First-principles data

Ru(CH2C(CH)CH2)(CO)3(ad) → Ru(CO)3(ad) + CH2C(CH)CH2(ad) on RuAl(100) (Al-terminated) by rev-vdW-DF2 (remark: this method missed its lab check) => activation energy from the adsorbed reactant 0.45 eV